DFT-r2SCAN gives Ti diffusion along the coincidence interface of Rh(111) with Ti-terminated TiN(111) (surface cell ratio 16:13, misorientation 13.9°, ε1 = -0.4% and ε2 = -0.4% in TiN) (remark: this method missed its lab check; an idealized interface; metastable, as the host can rebuild around the defect) an energy of the Ti–vacancy complex on Rh sites above the most stable Ti configuration there of 1.28 eV.